1. FeO$_{3}$Rb$_{3}$ in C2/m: r²SCAN formation energy -1.57 eV/atom
2. Y3GaO in Pnma: r²SCAN formation energy -1.55 eV/atom
3. C$_{2}$Nb$_{3}$ in C2/m: r2SCAN+rVV10 formation energy -0.65 eV/atom
4. La4Sb2I3 in P-3m1: r2SCAN+rVV10 formation energy -1.54 eV/atom
5. Ga$_{2}$O$_{5}$Sr$_{2}$ in Pbca: HSE formation energy -2.44 eV/atom
6. ordered In$_{0.75}$Al$_{0.25}$P in I-42m: HSEsol formation energy -0.41 eV/atom
7. Pr3Mg7In4 in C2/m: r2SCAN+rVV10 formation energy -0.38 eV/atom
8. NbTe5 in Cmcm: vdW-DF3-opt2 formation energy -0.21 eV/atom
9. B$_{2}$Er$_{2}$K$_{2}$O$_{10}$Se in P2$_{1}$/c: r²SCAN formation energy -2.52 eV/atom
10. F$_{10}$HgO$_{2}$Te$_{2}$ in C2/c: r2SCAN+rVV10 formation energy -1.91 eV/atom
11. CdGeK$_{2}$S$_{4}$ in I-42m: r²SCAN formation energy -1.02 eV/atom
12. Co$_{8}$Hf$_{3}$Zn in R3m: r²SCAN formation energy -0.23 eV/atom